Simulation summary

Within r²SCAN, a neutral Cu antisite on the Zn site (next to 10 Cu and 4 Zn) in Cu4Zn3 (space group I4/mmm) (35-atom cell) is found to have a N(E) within ~0.4 eV of EF of 0.266 states/eV per atom. A neutral vacancy on the C sublattice in RbAmCO5 (space group P63/mmc) (48-atom cell) was studied in PBEsol+SOC (remark: doubtful), where its N(E) within ~0.4 eV of EF equals 0.400 states/eV per atom. A neutral vacancy on the Pd sublattice (site 3 of 5) in ordered Ba0.5Ca0.5Pd5 (space group Pmmm) (24-atom cell) was studied in BLYP, where its N(E) within ~0.4 eV of EF equals 0.871 states/eV per atom. Rh2PtIn (space group I4/mmm) was studied in r²SCAN-L, where its N(E) within ~0.4 eV of EF equals 1.100 states/eV per atom. Within r²SCAN+rVV10+SOC, a neutral Ta vacancy in TaBSe (space group R-3m) (24-atom cell) is found to have a N(E) within ~0.4 eV of EF of 0.298 states/eV per atom. Within LAK, Mg6Pd2AlGa (space group Pmm2) is found to have a N(E) within ~0.4 eV of EF of 0.338 states/eV per atom. Within revTPSS, Ca2ZrSnP2N2 (space group P2/m) is found to have a N(E) within ~0.4 eV of EF of 0.203 states/eV per atom. A neutral Ca antisite on the Pd site (site 2 of 4) in Ca2MnPd9 (space group P4/mmm) (24-atom cell) was studied in SCAN+rVV10, where its N(E) within ~0.4 eV of EF equals 0.575 states/eV per atom, its spin polarization ratio near the Fermi energy equals -12.59 %, its net spin magnetic moment per cell equals 10.01 Bohr magnetons and its highest spin magnetic moment among all atomic sites equals 4.142 Bohr magnetons. MnPd6Al (space group P4/mmm) was studied in r²SCAN, where its N(E) within ~0.4 eV of EF equals 0.744 states/eV per atom, its spin polarization ratio near the Fermi energy equals -4.36 % and its highest spin magnetic moment among all atomic sites equals 4.225 Bohr magnetons. A neutral Sb interstitial in Hf3Ti7Ga3Sb3 (space group P-62m) (32-atom cell) was studied in GGA-PBEsol, where its N(E) within ~0.4 eV of EF equals 0.699 states/eV per atom. Mn on the Mo site in ordered W0.5Mo0.5Si (space group P4mm) (1 in 8) was studied in HSE12s, where its N(E) within ~0.4 eV of EF equals 0.274 states/eV per atom. S on the Se site in Cu2PSe4 (space group I-42m) (1 in 20) was studied in r²SCAN, where its N(E) within ~0.4 eV of EF equals 0.656 states/eV per atom. Within AM05, Mg2PdIn (space group P4/mmm) is found to have a N(E) within ~0.4 eV of EF of 0.339 states/eV per atom. Within BEEF-vdW, Sc on the W site in WGe2 (space group I4/mmm) (1 in 9) is found to have a N(E) within ~0.4 eV of EF of 0.292 states/eV per atom. Within r²SCAN+SOC, Mo on the Zr site in rock-salt ZrC (1 in 16) is found to have a N(E) within ~0.4 eV of EF of 0.213 states/eV per atom. F on the N site (next to 6 Ta) in Ta2VN3 (space group P-6m2) (1 in 12) was studied in r²SCAN, where its N(E) within ~0.4 eV of EF equals 0.326 states/eV per atom.